Simulation summary

r2SCAN+U predicts that Ra2NiNpO6 [#225] has a spacing between the uppermost valence band and the next one of like spin of 0.11 eV and a ΔE to VB top of opposite spin of 0.51 eV.
r2SCAN+rVV10 predicts that Rb2NbI5Br [#107] has a spacing between the uppermost valence band and the next one of like spin of 0.50 eV.
r2SCAN+rVV10 predicts that Na2Ce2USe6 [#12] has a spacing between the uppermost valence band and the next one of like spin of 0.58 eV and a ΔE to VB top of opposite spin of 0.02 eV.
r2SCAN+U predicts that pauflerite (VO(SO4)) has a spacing between the uppermost valence band and the next one of like spin of 0.00 eV.
r2SCAN+U predicts that Ca3MgMnO6 [R-3c] has a spacing between the uppermost valence band and the next one of like spin of 0.03 eV.
r²SCAN predicts that GdO2 [C2/m] has a spacing between the uppermost valence band and the next one of like spin of 0.57 eV.
r2SCAN+U gives Sr3Fe2O5 [#71] a spacing between the uppermost valence band and the next one of like spin of 0.00 eV.
r2SCAN+U gives CrSiO3 [#15] a spacing between the uppermost valence band and the next one of like spin of 0.90 eV.
r²SCAN predicts that Li2Y2NpS6 [#12] has a spacing between the uppermost valence band and the next one of like spin of 0.00 eV.
r2SCAN+rVV10 predicts that Rb2LaNpS4 [#10] has a spacing between the uppermost valence band and the next one of like spin of 0.25 eV.
r2SCAN+U predicts that NaNi(SO4)F·2H2O [#11] has a spacing between the uppermost valence band and the next one of like spin of 0.03 eV.
r2SCAN+U gives CsCdUBr6 [#149] a spacing between the uppermost valence band and the next one of like spin of 0.00 eV and a ΔE to VB top of opposite spin of 2.40 eV.
r2SCAN+U predicts that Na2CuFeF7 [Cc] has a spacing between the uppermost valence band and the next one of like spin of 0.00 eV.
r²SCAN gives PuSeF [#11] a spacing between the uppermost valence band and the next one of like spin of 0.37 eV.
r²SCAN predicts that Cs3OsO5 [#63] has a spacing between the uppermost valence band and the next one of like spin of 1.59 eV.
r2SCAN+U predicts that MgNiGa4O8 [R3m] has a spacing between the uppermost valence band and the next one of like spin of 0.00 eV.